Computed values

At the r²SCAN+rVV10 level, the reaction Mo(CO)6 → Mo(CO)5* + CO at a full inhibitor layer of acetic acid (bound by AcOH + NH2* → C2H3O2* + NH3; 4.3 per nm²), less one molecule per cell, on amorphous Si3N4 with 4.3 NH2 and 4.3 NH per nm² (1.16 nm² cell) (remark: one patch of a glass that a learned potential made; the slab has a lower form) shows a d(Mo–N) of the reacting pair at the TS of 2.95 Å and a d(Mo–C) of the reacting pair at the TS of 2.82 Å.
According to r²SCAN+rVV10, the reaction Mo(NtBu)2(NMe2)2 → Mo(NtBu)2(NMe2)* + NMe2* (Mo(NtBu)2(NMe2)2 = bis(tert-butylimido)bis(dimethylamido)molybdenum) at a full inhibitor layer of 3-hexyne (bound by hexyne → C6H9* + ½ H2; 3.4 per nm²), less one molecule per cell, on clean W(110) (simulation cell cross-section 1.48 nm²) (remark: the inhibitors move aside, over an unknown barrier) has a d(Mo–N) of the reacting pair at the TS of 2.98 Å and a d(N–W) of the reacting pair at the TS of 3.35 Å.